Computed values

When a Mo atom (bonded to 6 F, and to O of the surface) of intact adsorbed MoF6 on bare β-Ga2O3(010) (coverage 0.73 per nm²) is calculated with PBEsol ΔSCF on r2SCAN+rVV10 geometries (remark: not checked against measurements; the surface is metastable, as it has a lower form; partly dissociated, with a bond stretched by over 18%; at best metastable, as a reacted form is lower; a bond of the surface opens; less sure, as electrons probably drifted into a level that the hole pulls down; less sure for a transition metal in a compound), the ΔE$_B$(Mo 3d5/2) relative to Mo bound to 6 F in MoF$_6$(g) is -3.73 eV. When the $\mathrm{Pt_{Si}}$–$\mathrm{Se_{Si}}$ center in silicon (net spin 0 μB at charge +2 and 1 μB at charge +1) is calculated with HISS (remark: such barriers missed their lab check, and real ones can be far lower), the Marcus-theory energy barrier to electron capture, initial charge +2 is 1.30 eV, the classical h⁺ capture barrier (CCD curve crossing, q$_{initial}$ = +1) is 0.10 eV and the E$_b$ (Marcus), hole capture, q = +1 is 0.11 eV. We ran LAK with a full core hole on r2SCAN geometries on an O atom (neighbours Ga at 1.87 Å (which has 4 O), Zn at 2.00 Å (4 O), Zn at 2.05 Å (4 O), Zn at 2.13 Å (4 O)) in amorphous Ga-Zn-O with Ga:Zn = 1:2 (defect-free, quenched sample 7, 1 eV broadening, energy scale calibrated to ZnO's measured peak) (remark: such values missed their lab check; a learned potential made the glass) and found that its O K-edge absorption onset at a cross section of 0.25 Mb is 532.06 eV, its centroid energy of the O K-edge absorption spectrum between 528 and 548 eV is 538.73 eV, its photon energy of the 1st of 3 absorption maxima at the oxygen K edge is 535.2 eV, its hν at the 2nd of 3 O K-edge absorption maxima is 537.8 eV and its O K-edge absorption peak energy (3rd of 3 peaks) is 544.4 eV. When gaseous Si(CF3)Cl2 (name: dichloro(trifluoromethyl)silicon) is calculated with G0W0@ωB97X-D3(BJ)//ωB97X-D3(BJ) (remark: not checked against measurements), the binding energy of occupied level 13 counted down from the HOMO, degenerate levels counted once is 16.0 eV, the binding energy of occupied level 14 counted down from the HOMO, degenerate levels counted once is 17.0 eV, the binding energy of occupied level 15 counted down from the HOMO, degenerate levels counted once is 17.1 eV, the binding energy of occupied level 16 counted down from the HOMO, degenerate levels counted once is 17.5 eV, the binding energy of occupied level 17 counted down from the HOMO, degenerate levels counted once is 20.3 eV and the binding energy of occupied level 18 counted down from the HOMO, degenerate levels counted once is 20.3 eV. When C on Y's site in rhombohedral YOF (R-3m) is calculated with DD-RSH-CAM (remark: an unsure finite-size correction; the carriers may be the host's own; a charge may not be stable; the host's gap may be too wide; this method missed its lab check), the trap level E$_t$ − E$_v$ (4-/5-) is 7.61 eV and the trap depth E$_c$ − E$_t$ (4-/5-) is 0.92 eV. We ran r2SCAN+rVV10 on the ligand transfer F* + B(OCH3)3 → OCH3* + BF(OCH3)2, which hands OCH3 to a top La atom (originally bonded to 9 F) on LaF$_3$(0001) facet (1.33 nm² cell) (remark: this method missed its lab check on barriers; a higher saddle may lie on the way; a lower path may exist; other bonds change too; the saddle covers only a later part of the step) and found that its highest overall barrier between any state and a later state, with the desorption step counted is 1.64 eV. We ran PBEsol on HSE06 geometries on Si on C's site (charge 0; 0.4 Å into the 4H-SiC from the interface at the C face (000-1) of 4H-SiC; nearest its centre are Si at 0.0 Å, Si at 2.2 Å and Si at 2.2 Å) in a stack of SiO$_2$/4H-SiC (polar faces) (remark: atoms' shifts narrowly missed their lab check; one small model of the interface) and found that its Si 2p initial-state CLS induced by the defect, mean over 2 atoms at a distance of 2.2 Å from the defect centre, 3rd highest in value among 3 atom classes at that distance is -0.55 eV, its initial-state Si 2p BE shift due to the defect for the atom with the 2nd highest of 3 distinct values 2.2 Å from its center is -0.46 eV, its defect-induced ΔE$_B$(Si 2p) (initial state, one atom 2.2 Å from the defect center, highest of 3 distinct values there) is -0.23 eV, its defect-induced initial-state O 1s core-level shift for one atom 3.0 Å from the defect center is -0.11 eV, its defect-induced initial-state O 1s binding-energy shift for one atom 3.1 Å from the defect center (lower-valued of 2 site types at that distance) is 0.00 eV and its defect-induced initial-state O 1s binding-energy shift for one atom 3.1 Å from the defect center (higher-valued of 2 site types at that distance) is 0.16 eV. We ran optB88-vdW//rev-vdW-DF2 on the reaction Ru(CH2CHCH2)2(cod)* → Ru(CH2CHCH2)(CH2CHCH)(cod)* + H* on Ru(0001) precovered with 7.5 CO per nm² (1.59 nm² cell, cod: 1,5-cyclooctadiene) (remark: the same calculation in rev-vdW-DF2 missed its lab check on clean surfaces' barriers; any barrier to entering the layer is left out) and found that its E$_{TS}$ − E(gas-phase reactant) is -0.96 eV. We ran ωB97X-D3(BJ) on the product complex of the vapor-phase ligand redistribution HfH(CH$_3$O)$_3$ + SiH$_4$ → HfH$_2$(CH$_3$O)$_2$ + SiH$_3$OCH$_3$ (singlet) and found that its r(Hf–O) of the scissile bond is 2.21 Å, its Hf–O Mayer BO (bond cleaved in the reaction) is 0.35, its r(Si–H) of the scissile bond is 1.93 Å, its Si–H Mayer BO (bond cleaved in the reaction) is 0.33, its d(Hf–H) for the bond formed by the reaction is 1.94 Å and its Mayer bond order of the Hf–H bond formed in the reaction is 0.61. We ran optB88-vdW on rev-vdW-DF2 geometries on an ordered monolayer of the phosphonic acid C2H7O3P (R-PO(OH)2 → RPO3H* + ½ H2, R = ethyl) on bare Cu(100) surface (remark: not checked against measurements; a small difference, which magnifies errors; at one density or more, a proton has passed between the heads, so the equation gives their average form) and found that its grafting energy per additional molecule between grafting densities of 4.51 and 5.26 nm⁻² (negative = favourable) is -1.8 eV. When the band of the bend of CH bonded to two C (mixed with the C-C stretch of CH bonded to two C; O-C stretch of CH3 bonded to O; the 3rd highest in wavenumber of 8 such; one mode per cell) at the reacting site after the step O-H* + SiPh(OMe)3 → O-SiPh(OMe)2* + MeOH on hydroxylated (101) face of α-cristobalite SiO$_2$ with 4.9 OH nm⁻² present as single silanols (1.6 nm² cell) is calculated with r2SCAN+rVV10 (remark: the product may have lower forms), the contribution of the assigned motion to the band is 40 %. We ran r2SCAN+rVV10 on a Br atom (bonded to Si) of intact adsorbed SiBr4 on Ir(111)-(2×2) with 0.25 ML of O in fcc sites (coverage 0.98 per nm²) (remark: at best metastable, as a reacted form is lower) and found that its bond distance R(Br–Si) is 2.24 Å and its height above the topmost non-hydrogen atom of the adsorbate-free surface is 3.4 Å.